Simulation summary

With PBEsol, we obtain for FePd4Ni4 (C2/m) (-2% biaxial strain in the (100) plane) an electronic density of states near the Fermi level (within about 0.2 eV) of 1.124 states/eV per atom, a spin polarization near EF of -68.40 %, a largest single-site spin moment (m_max) of 3.077 μ_B, an E_strain of 11.88 meV per atom and an avg. in-plane stress (+ = tension) of -7.740 GPa.
Calculations on Rh5Al3 (Cmmm) (-0.5% biaxial strain in the (001) plane) with r2SCAN yield an electronic density of states near the Fermi level (within about 0.2 eV) of 0.535 states/eV per atom, an E_strain of 0.848 meV per atom and an avg. in-plane stress (+ = tension) of -1.870 GPa.
Calculations on Ir3AlCu2 (P4mm) with BLYP yield an electronic density of states near the Fermi level (within about 0.2 eV) of 0.779 states/eV per atom.
With LDA, we obtain for hexagonal NbMoIr₆ (P6̄m2) an electronic density of states near the Fermi level (within about 0.2 eV) of 0.497 states/eV per atom.